Computed values

reaction Mo(CH3NCH2)(N(CH3)2)* → Mo(N(CH3)2)* + CH3NCH2* on Mo(110)
functional: harmonic transition-state theory on RPBE//rev-vdW-DF2
base-10 logarithm of the forward reaction rate constant in s⁻¹ at 200 °C: 3.1
base-10 logarithm of the forward reaction rate constant in s⁻¹ at 300 °C: 4.9
base-10 logarithm of the forward reaction rate constant in s⁻¹ at 400 °C: 6.1
log₁₀(k_−1/s⁻¹), reverse step, per site with θ = 1 for each reacting adsorbate, T = 300 °C: 8.5

bond scission of adsorbed CH2CCC that gives CHCCC* and H* on ruthenium (0001)
functional: harmonic transition-state theory on rev-vdW-DF2
remark: this method missed its lab check on barriers
base-10 logarithm of the forward reaction rate constant in s⁻¹ at 200 °C: 8.1
base-10 logarithm of the forward reaction rate constant in s⁻¹ at 300 °C: 9.0
base-10 logarithm of the forward reaction rate constant in s⁻¹ at 400 °C: 9.7
log₁₀(k_−1/s⁻¹), reverse step, per site with θ = 1 for each reacting adsorbate, T = 300 °C: 6.6

C2H4* + O* -> CH2CH* + OH* on Ir (111)
functional: harmonic transition-state theory on RPBE//rev-vdW-DF2
log10 k_fwd (s⁻¹ per site, unit coverages) at 200 °C: 0.2
log10 k_fwd (s⁻¹ per site, unit coverages) at 300 °C: 2.4
log10 k_fwd (s⁻¹ per site, unit coverages) at 400 °C: 3.9
log₁₀(k_−1/s⁻¹), reverse step, per site with θ = 1 for each reacting adsorbate, T = 300 °C: 3.6

the reaction Al(N(CH3)2)(acac)* → Al(acac)* + N(CH3)2* on Al/Sc-terminated Al3Sc(111), acac: acetylacetonate
functional: harmonic transition-state theory on RPBE//rev-vdW-DF2
base-10 logarithm of the forward reaction rate constant in s⁻¹ at 200 °C: 3.0
base-10 logarithm of the forward reaction rate constant in s⁻¹ at 300 °C: 4.7
base-10 logarithm of the forward reaction rate constant in s⁻¹ at 400 °C: 5.9
log₁₀(k_−1/s⁻¹), reverse step, per site with θ = 1 for each reacting adsorbate, T = 300 °C: 6.1

the reaction SiH3I* → SiH2I* + H* on Si/Ti-terminated C54-TiSi2(131) (axes a < b < c)
functional: harmonic transition-state theory on optB88-vdW//rev-vdW-DF2
remark: the same calculation in rev-vdW-DF2 missed its lab check on barriers; it probably has a faster way to split
base-10 logarithm of the forward reaction rate constant in s⁻¹ at 200 °C: 13.0
base-10 logarithm of the forward reaction rate constant in s⁻¹ at 300 °C: 13.0
base-10 logarithm of the forward reaction rate constant in s⁻¹ at 400 °C: 13.0
log₁₀(k_−1/s⁻¹), reverse step, per site with θ = 1 for each reacting adsorbate, T = 300 °C: 8.6
log10 of the reaction probability per gas-surface collision at 300 °C: 0.0

Langmuir–Hinshelwood step cyclo[CCH(O)CHCHCHCH](a) + O(a) → cyclo[CCCH(O)CHCHCH](a) + OH(a) over Rh(211)
functional: harmonic transition-state theory on RPBE//rev-vdW-DF2
log10 k_fwd (s⁻¹ per site, unit coverages) at 200 °C: 3.2
log10 k_fwd (s⁻¹ per site, unit coverages) at 300 °C: 5.0
log10 k_fwd (s⁻¹ per site, unit coverages) at 400 °C: 6.2
log₁₀(k_−1/s⁻¹), reverse step, per site with θ = 1 for each reacting adsorbate, T = 300 °C: 1.8

dissociation step CH2NH2(a) → CH2(a) + NH2(a) on the Si-terminated (10-11) slab of hexagonal MoSi2
functional: harmonic transition-state theory on optB88-vdW//rev-vdW-DF2
remark: the same calculation in rev-vdW-DF2 missed its lab check on barriers; the surface itself rearranges
base-10 logarithm of the forward reaction rate constant in s⁻¹ at 200 °C: 2.4
base-10 logarithm of the forward reaction rate constant in s⁻¹ at 300 °C: 4.5
base-10 logarithm of the forward reaction rate constant in s⁻¹ at 400 °C: 5.9

reaction Hdmap* → dmap* + H* on Ni/Si-terminated NiSi(010) (axes b < a < c), Hdmap: 1-dimethylamino-2-propanol, dmap: 1-dimethylamino-2-propoxide
functional: harmonic transition-state theory on r2SCAN+rVV10//rev-vdW-DF2
remark: the same calculation in rev-vdW-DF2 missed its lab check on barriers
base-10 logarithm of the forward reaction rate constant in s⁻¹ at 200 °C: 13.0
base-10 logarithm of the forward reaction rate constant in s⁻¹ at 300 °C: 13.1
base-10 logarithm of the forward reaction rate constant in s⁻¹ at 400 °C: 13.1
log₁₀(k_−1/s⁻¹), reverse step, per site with θ = 1 for each reacting adsorbate, T = 300 °C: -0.3
log10 of the reaction probability per gas-surface collision at 300 °C: 0.0

the reaction Si2H6* + I* → SiH3SiH2* + HI* on Si-terminated Mo3Si(110)
functional: harmonic transition-state theory on r2SCAN+rVV10//rev-vdW-DF2
remark: the same calculation in rev-vdW-DF2 missed its lab check on barriers; an adsorbate has partly split
log10 k_fwd (s⁻¹ per site, unit coverages) at 200 °C: -2.4
log10 k_fwd (s⁻¹ per site, unit coverages) at 300 °C: 0.5
log10 k_fwd (s⁻¹ per site, unit coverages) at 400 °C: 2.6
log₁₀(k_−1/s⁻¹), reverse step, per site with θ = 1 for each reacting adsorbate, T = 300 °C: 5.0

CH3C(CH2)(CH3)NH2(ads) → CH3C(CH2)CH3(ads) + NH2(ads) on mixed-terminated (N/Ti) TiN(100)
functional: harmonic transition-state theory on RPBE//rev-vdW-DF2
base-10 logarithm of the forward reaction rate constant in s⁻¹ at 200 °C: 6.6
base-10 logarithm of the forward reaction rate constant in s⁻¹ at 300 °C: 8.0
base-10 logarithm of the forward reaction rate constant in s⁻¹ at 400 °C: 8.9
log₁₀(k_−1/s⁻¹), reverse step, per site with θ = 1 for each reacting adsorbate, T = 300 °C: 5.0

reaction CoCp(CO)2* → Co(cyclo[CCHCHCHCH])(CO)2* + H* on Al/Co-terminated CoAl(110)
functional: harmonic transition-state theory on r2SCAN+rVV10//rev-vdW-DF2
remark: the same calculation in rev-vdW-DF2 missed its lab check on barriers; the program warned about an electronic state; it probably has a faster way to split; the slab's lower magnetic state isn't used
base-10 logarithm of the forward reaction rate constant in s⁻¹ at 200 °C: 13.0
base-10 logarithm of the forward reaction rate constant in s⁻¹ at 300 °C: 13.1
base-10 logarithm of the forward reaction rate constant in s⁻¹ at 400 °C: 13.1

bond scission of adsorbed CH3CH(CH3)NC(CH3)NC(CH2)CH2 that gives CH3CH(CH2)NC(CH3)NC(CH2)CH2* and H* on copper (111)
functional: harmonic transition-state theory on RPBE//rev-vdW-DF2
base-10 logarithm of the forward reaction rate constant in s⁻¹ at 200 °C: -2.1
base-10 logarithm of the forward reaction rate constant in s⁻¹ at 300 °C: 0.5
base-10 logarithm of the forward reaction rate constant in s⁻¹ at 400 °C: 2.3
log₁₀(k_−1/s⁻¹), reverse step, per site with θ = 1 for each reacting adsorbate, T = 300 °C: 7.3

CHOH(ads) → CH(ads) + OH(ads) on RuAl(100) with Al termination
functional: harmonic transition-state theory on RPBE//rev-vdW-DF2
base-10 logarithm of the forward reaction rate constant in s⁻¹ at 200 °C: 12.9
base-10 logarithm of the forward reaction rate constant in s⁻¹ at 300 °C: 13.0
base-10 logarithm of the forward reaction rate constant in s⁻¹ at 400 °C: 13.0
log₁₀(k_−1/s⁻¹), reverse step, per site with θ = 1 for each reacting adsorbate, T = 300 °C: -1.5

Mo(HBr)(NH)_ads → Mo(NH)_ads + HBr_ads on Mo2N(001) (β phase, Mo/N surface termination)
functional: harmonic transition-state theory on rev-vdW-DF2
remark: this method missed its lab check on barriers
base-10 logarithm of the forward reaction rate constant in s⁻¹ at 200 °C: 9.5
base-10 logarithm of the forward reaction rate constant in s⁻¹ at 300 °C: 10.1
base-10 logarithm of the forward reaction rate constant in s⁻¹ at 400 °C: 10.4

splitting of chemisorbed or physisorbed CHCHCCH into CHCHC* + CH* on aluminum-terminated θ-CuAl2(001)
functional: harmonic transition-state theory on rev-vdW-DF2
remark: this method missed its lab check on barriers
base-10 logarithm of the forward reaction rate constant in s⁻¹ at 200 °C: 0.7
base-10 logarithm of the forward reaction rate constant in s⁻¹ at 300 °C: 2.8
base-10 logarithm of the forward reaction rate constant in s⁻¹ at 400 °C: 4.3
log₁₀(k_−1/s⁻¹), reverse step, per site with θ = 1 for each reacting adsorbate, T = 300 °C: -0.8

cleavage of CH3NCC(CH2)O* into CH3NC* and CH2CO* on δ-Ni2Si(100) terminated by Ni (axis convention b < a < c)
functional: harmonic transition-state theory on r2SCAN+rVV10//rev-vdW-DF2
remark: the same calculation in rev-vdW-DF2 missed its lab check on barriers
base-10 logarithm of the forward reaction rate constant in s⁻¹ at 200 °C: 3.1
base-10 logarithm of the forward reaction rate constant in s⁻¹ at 300 °C: 5.2
base-10 logarithm of the forward reaction rate constant in s⁻¹ at 400 °C: 6.7
log₁₀(k_−1/s⁻¹), reverse step, per site with θ = 1 for each reacting adsorbate, T = 300 °C: 4.0